| Formula | Space group | System | Method | Remark | Result |
|---|---|---|---|---|---|
| SnSi5 | P3m1 | - | PET-OMat-S (machine-learned potential) | without LO-TO splitting | highest zone-center phonon frequency 478 cm-1 |
| BaAg2Ge2 | I4/mmm | +2.4% uniaxial strain along [100] | r²SCAN | - | density of states within about 0.2 eV of the Fermi level 0.364 states/eV per atom; energy relative to the unstrained cell 3.210 meV/atom; uniaxial stress, positive in tension 1.988 GPa |